DFT results

At the r²SCAN+rVV10 level, TiBr4 adsorbed on hydroxylated α-Al2O3(0001), with 15.3 bridging OH per nm² (coverage 0.73 per nm², intact) shows a d_min(Ti_ads-O_surf) of 2.12 Å, a smallest H-acceptor separation among surface-donated O-H···Br hydrogen bonds of 2.27 Å and a largest Br-Ti bond length change upon adsorption of 0.337 Å.

According to r²SCAN+rVV10, TiCl₄ on AlN(0001) with 75% of top Al sites capped by OH and 25% by H₂O (adsorbed without dissociation, 1.00/nm²) (remark: the slab has an unscreened polarization field; the surface is metastable, as it has a lower form; a bond of the surface opens) has a d_min(Ti_ads-O_surf) of 2.24 Å, a smallest H-acceptor separation among surface-donated O-H···Cl hydrogen bonds of 2.20 Å and a largest Ti-Cl bond length change upon adsorption of 0.072 Å.

At the rev-vdW-DF2 level, Ti(NMe2)4 adsorbed on Ir(111), with a quarter layer of O in fcc hollows (2×2) (adsorbed without dissociation, 0.98/nm²) (remark: partly dissociated, with a bond stretched by over 18%) shows a d_min(Ti_ads-O_surf) of 2.06 Å.

At the r²SCAN+rVV10 level, Ti(OMe)4 adsorbed on α-quartz SiO2(0001) with 9.7 geminal silanols per nm² (adsorbed without dissociation, 0.70/nm²) shows a d_min(Ti_ads-O_surf) of 2.34 Å, a shortest O-H···O hydrogen bond length, from surface H to acceptor O of 1.60 Å, a largest Ti-O bond length change upon adsorption of 0.077 Å and a largest C-O bond length change upon adsorption of 0.013 Å.

According to rev-vdW-DF2, TiCl₄ on W(110) with one threefold-hollow O per two surface W atoms in a (2×1) arrangement (adsorbed without dissociation, 0.88/nm²) (remark: partly dissociated, with a bond stretched by over 18%; at best metastable, as a reacted form is lower in r2SCAN+rVV10) has a d_min(Ti_ads-O_surf) of 2.07 Å.

According to rev-vdW-DF2, TiCl₄ adsorbed on Pt(111)-(2×2)-O with 0.25 ML O in fcc hollows (adsorbed without dissociation, 0.94/nm²) (remark: a bond of the surface opens) has a d_min(Ti_ads-O_surf) of 1.72 Å.

According to rev-vdW-DF2, TiBr₄ over Ru(0001) partly covered by a (2×2) O adlayer of one-quarter monolayer in hcp threefold hollows (adsorbed without dissociation, 0.99/nm²) (remark: partly dissociated, with a bond stretched by over 18%; at best metastable, as a reacted form is lower in r2SCAN+rVV10; a bond of the surface opens) has a d_min(Ti_ads-O_surf) of 1.84 Å.

According to r²SCAN+rVV10, Ti(OMe)4 adsorbed on Si(100)-(2×1), with one OH and one H on each dimer, and every OH on the same side of the row (adsorbed without dissociation, 0.85/nm²) (remark: at best metastable, as a reacted form is lower in r2SCAN+rVV10) has a d_min(Ti_ads-O_surf) of 2.30 Å, a shortest O-H···O hydrogen bond length, from surface H to acceptor O of 1.67 Å, a largest Ti-O bond length change upon adsorption of 0.057 Å and a largest C-O bond length change upon adsorption of 0.010 Å.

According to r²SCAN+rVV10, Ti(OiPr)4 adsorbed on bare rutile SnO2(110) (coverage 0.58 per nm², intact) has a d_min(Ti_ads-O_surf) of 2.66 Å, a d_min(O_ads-Sn_surf) of 2.16 Å, a largest Ti-O bond length change upon adsorption of 0.134 Å, a largest C-O bond length change upon adsorption of 0.061 Å and a maximum change in C–C bond length upon adsorption of -0.011 Å.

At the rev-vdW-DF2 level, Ti(NMe2)4 adsorbed on Mo(110), with half a layer of O in threefold hollows (2×1) (adsorbed without dissociation, 0.89/nm²) (remark: at best metastable, as a reacted form is lower in r2SCAN+rVV10) shows a d_min(Ti_ads-O_surf) of 2.08 Å.